Calculations on a neutral V<sub>P</sub> center (site 3 of 6) in ordered NbAs<sub>0.25</sub>P<sub>0.75</sub> in Pm (32-atom cell, from the pure elements) with hybrid DFT (HSE06) (remark: doubtful: it includes the strain energy of another functional's geometry) yield a formation energy of 4.68 eV. With WC, we obtain for a neutral As<sub>Ru</sub> center (next to 2 As and 4 P) in RuAsP in P2/m (24-atom cell, from the pure elements) (remark: doubtful: it includes the strain energy of another functional's geometry) a formation energy of 4.17 eV. With hybrid DFT (HSE06), we obtain for a neutral V<sub>Te</sub> center (site 1 of 4) in HgZn<sub>2</sub>SeTe<sub>2</sub> in P1 (24-atom cell, from the pure elements) (remark: doubtful: it includes the strain energy of another functional's geometry) a formation energy of 1.91 eV. With revTPSS, we obtain for a neutral V<sub>Ga</sub> center (site 1 of 3) in Ga<sub>3</sub>Al<sub>5</sub>N<sub>7</sub>As in Cm (32-atom cell, from the pure elements) (remark: doubtful: it includes the strain energy of another functional's geometry) a formation energy of 1.16 eV. With r2SCAN+SOC, we obtain for a neutral Pd-on-Ag antisite in Pd2AgZn in Fm-3m (32-atom cell, from the pure elements) a formation energy of 0.02 eV. Calculations on a neutral V<sub>Mo</sub> center (site 3 of 4) in TaMo<sub>7</sub> in P4/mmm (32-atom cell, Ta-rich) with DFT (r2SCAN) yield a formation energy of 3.62 eV. Calculations on a neutral Ga-on-In antisite (site 1 of 2) in In2Ga4BP7 in Cm (28-atom cell, from the pure elements) with DFT (r2SCAN) yield a formation energy of -0.44 eV. Calculations on a neutral As-on-Sb antisite in a sheet of SbAsO3 (30-atom cell, from the pure elements) with DFT (LDA) (remark: doubtful: it includes the strain energy of another functional's geometry) yield a formation energy of 0.26 eV. With r2SCAN+SOC, we obtain for a neutral V<sub>Si</sub> center (5-fold site) in Ba<sub>2</sub>Al<sub>4</sub>Si<sub>3</sub>Ge in P-4m2 (30-atom cell, from the pure elements) (remark: doubtful: it includes the strain energy of another functional's geometry) a formation energy of 2.06 eV. Calculations on a neutral missing S atom (site 1 of 6) in NaYP2S6 in P-1 (40-atom supercell, referenced to the pure elements) with DFT (PBEsol) yield a formation energy of 1.39 eV. Calculations on a neutral Sb<sub>Ge</sub> center (site 1 of 2) in Ge<sub>2</sub>Sb<sub>4</sub>SeTe<sub>7</sub> in Pm (28-atom cell, from the pure elements) with DFT (LDA) (remark: doubtful: it includes the strain energy of another functional's geometry) yield a formation energy of 0.30 eV. With DFT (PBEsol), we obtain for a neutral F<sub>i</sub> center in RaMn<sub>2</sub>O<sub>3</sub> in C2/m (36-atom cell, from the pure elements) a formation energy of -2.83 eV.